{"formula": "V_O complex with 2 N replacing 2 neighboring O, near the a-Al2O3/a-InGa3Zn2O8 interface", "case": "in the amorphous InGa3Zn2O8, 0.3 Å away from interface 1", "xc": "TASK", "remark": "one site in one model; shallow levels aren't counted; the defect moves or rebonds away from this site; includes a wider rearrangement of the stack", "stable charge with the Fermi level at the VBM of amorphous InGa3Zn2O8 [e]": 4, "stable charge with the Fermi level at the CBM of amorphous InGa3Zn2O8 [e]": -2}
{"formula": "an O vacancy with 2 N in place of 2 O beside it near the interface of amorphous HfO2 on amorphous InGa3Zn2O8", "case": "0.2 Å into the amorphous HfO2 from interface 1", "xc": "HSE06", "remark": "one site in one model; shallow levels aren't counted; includes a wider rearrangement of the stack; the defect moves or rebonds away from this site; a nearby site is lower; a lower state of another sort isn't counted", "stable charge with the Fermi level at the VBM of amorphous InGa3Zn2O8 [e]": 4, "stable charge with the Fermi level at the CBM of amorphous InGa3Zn2O8 [e]": 0.00}